Simulation summary

Mg2Pt5AsP in P4mm was studied in PET-OMat-S (machine-learned potential), where its highest Γ-point phonon frequency of the simulation cell equals 407.8 cm^-1. Within rev-vdW-DF2, Al$_4$Cu$_2$Rh in Cmmm, No. 65 is found to have a density of states within about 0.4 eV of the Fermi energy of 0.236 states/eV per atom. Within PBEsol+DMFT, PtRuMoW in Pmmm, No. 47 is found to have a largest screened d-shell local moment in the paramagnetic phase of 0.079 μB, a maximum equal-time d-shell moment of 1.749 μB and a quasi-particle mass in units of the bare band mass of 1.089. Within GGA-PBEsol, Tl$_5$LaS$_4$ (110) in C2/m, No. 12 (d$_{slab}$ = 8.1 Å) is found to have a surface formation energy of 0.4 J/m2. Within optB88-vdW, a Sb$_{\mathrm{S}}$ center in Pb$_4$SSe$_3$ in P$\bar{1}$, No. 2 (substitution level 1/4) is found to have a calculated widest band gap in the vicinity of the Fermi level of 0.332 eV and a calculated gap between the highest occupied and lowest unoccupied levels of 0.000 eV. Within WC, IrRe$_3$Ta$_4$ in Pmmm, No. 47 is found to have a density of states within about 0.4 eV of the Fermi energy of 0.631 states/eV per atom. A neutral Rb vacancy in Rb2NbBr4I2 in I4/mmm (36-atom cell) was studied in PBEsol+DMFT, where its largest screened d-shell local moment in the paramagnetic phase equals 0.750 μB and its maximum equal-time d-shell moment equals 1.658 μB. bcc sodium (111) (d$_{slab}$ = 4.8 Å) was studied in HSE06 (remark: doubtful: it includes the strain energy of another functional's geometry), where its surface formation energy equals 0.3 J/m2. When Na (Im-3m) is measured, the mean surface energy is 0.28 J/m². Within HSE06, an Ag$_{\mathrm{Hg}}$ center in HgMg$_3$Se$_4$ in Pmn2$_1$, No. 31 (substitution level 1/4) is found to have a calculated widest band gap in the vicinity of the Fermi level of 1.996 eV, a calculated gap between the highest occupied and lowest unoccupied levels of 0.333 eV, a net spin magnetization integrated over the cell of 1 μB and a maximum spin magnetic moment on a single atom of 0.222 μB. The (11-20) surface of K6O2Se in P-31m (6.9 Å film) was studied in HSE06, where its surface formation energy equals 0.2 J/m2. Within HSE06, Zn$_3$CdBe$_3$S$_7$ in R3m, No. 160 is found to have a calculated widest band gap in the vicinity of the Fermi level of 2.976 eV and a calculated gap between the highest occupied and lowest unoccupied levels of 2.976 eV. Zr2TaSi2 in P4/mbm was studied in GGA-PBEsol, where its compression modulus equals 168 GPa. Within HSEsol, AlCsSe$_2$ (001) in C2/c, No. 15 (d$_{slab}$ = 16.6 Å) (remark: doubtful: it includes the strain energy of another functional's geometry) is found to have a surface formation energy of 0.5 J/m2. Zr$_6$C$_2$N$_3$O in C2/m, No. 12 was studied in HISS, where its density of states within about 0.4 eV of the Fermi energy equals 0.207 states/eV per atom and its ΔE$_{mix}$ vs. C2/m Zr$_6$C$_5$O and C2/m Zr$_6$N$_5$O equals -46.17 meV per atom. Within SevenNet-l3i5 (machine-learned potential), TiEuO$_3$Cl (100) in C2/m, No. 12 (d$_{slab}$ = 9.3 Å) is found to have a surface formation energy of 0.8 J/m2. Within OFR2, a Pt$_{\mathrm{Ni}}$ center in Heusler Ni$_2$LiGe in Fm$\bar{3}$m, No. 225 (substitution level 1/16) (remark: doubtful: it includes the strain energy of another functional's geometry) is found to have a ΔE$_{sub}$ of -0.3 eV. SnCu$_2$MgSe$_4$ in P$\bar{4}$2m, No. 111 was studied in GGA-PBEsol (remark: doubtful: the average over energy may be far from the value at the Fermi level itself, and can even change the other way), where its density of states within about 0.4 eV of the Fermi energy equals 0.232 states/eV per atom. Mo$_6$S$_7$Br in P1, No. 1 (middle pair) was studied in GGA-PBEsol, where its defect–defect interaction energy (negative if attractive) equals 0.736 eV. The (10-10) surface of FeB2 in P63/mmc (9.6 Å film) was studied in AM05, where its net magnetic moment μ equals 0.1 μB per atom. Within GGA-PBEsol, a Ni$_{\mathrm{Ru}}$ center in Ga$_3$Ru$_2$Mg$_3$ in P$\bar{6}$2m, No. 189 (substitution level 1/6) is found to have a density of states within about 0.4 eV of the Fermi energy of 0.483 states/eV per atom. Within HSE06, CdSnZn2Te4 in C2/m is found to have a calculated E$_{gap}$ of 0.0 eV. Within r²SCAN, Fe$_2$Sc$_3$Mg (110) in P4/mmm, No. 123 (d$_{slab}$ = 4.4 Å) is found to have a mean nearest-neighbour (NN) spacing of 2.445 Å, a slab thickness d between the centres of the outermost atoms of 3.469 Å and a shortest interatomic distance of 2.309 Å. Within r²SCAN+SOC, Pd$_2$WNbSi$_2$ (010) in P2$_1$/m, No. 11 (d$_{slab}$ = 3.7 Å) (remark: doubtful: it includes the strain energy of another functional's geometry) is found to have a surface formation energy of 2.1 J/m2. Within r²SCAN50, Al substituting for Ga (next to 4 Sb) in Ga2AsSb in P3m1 (1 in 16) is found to have a calculated widest band gap in the vicinity of the Fermi level of 2.194 eV and a calculated gap between the highest occupied and lowest unoccupied levels of 2.194 eV. As measured, undoped GaAs0.5Sb0.5 (alloy, F-43m) has a band gap of 0.81 eV. Within r²SCAN, a Sb$_{\mathrm{Cu}}$ center in 3R-copper(I) aluminate (substitution level 1/13) is found to have a ΔE$_{sub}$ of 1.4 eV. Within r²SCAN, a N$_{\mathrm{i}}^{0}$ center in Rh$_2$Y$_3$ in R$\bar{3}$, No. 148 (pure-element reservoirs, 30-atom supercell) is found to have a formation energy E$_f$ of -3.1 eV. Within OFR2, the (100) surface of Ca2Cu2Sn in C2/c (14.1 Å film) is found to have a density of states within about 0.2 eV of the Fermi energy of 0.438 states/eV per atom. Sn$_2$CdZnO$_6$ in R3, No. 146 was studied in r²SCAN, where its compression modulus equals 186 GPa. Within HSE06, Se substituting for Te (site 1 of 4) in CuGa5Te8 in C2 (1 in 24) (remark: doubtful: it includes the strain energy of another functional's geometry) is found to have a ΔE$_{sub}$ of -0.3 eV. A Rh$_{\mathrm{Cu}}$ center (next to 8 Cu) in D03 AlCu$_3$ (substitution level 1/24) was studied in TM, where its density of states within about 0.4 eV of the Fermi energy equals 0.272 states/eV per atom. In substituting for Sn in NbNi2Sn in Fm-3m (1 in 8) was studied in HSE06, where its density of states within about 0.4 eV of the Fermi energy equals 0.344 states/eV per atom. A Cd$_{\mathrm{Ir}}$ center in pyrite-type iridium dioxide (substitution level 1/16) was studied in BEEF-vdW (remark: doubtful: it includes the strain energy of another functional's geometry), where its ΔE$_{sub}$ equals 0.1 eV.